HSE06 hybrid DFT gives the phosphorus interstitial in cubic ordered ZnSe0.25S0.75 (P-43m) (ordered alloy) a distance between P and its nearest neighbor S in the +3 charge state of 2.11 Å, a distance between P and its nearest neighbor S in the +1 charge state of 2.14 Å, a distance between P and its nearest neighbor S in the 0 charge state of 2.03 Å and a distance between P and its nearest neighbor S in the -1 charge state of 2.10 Å.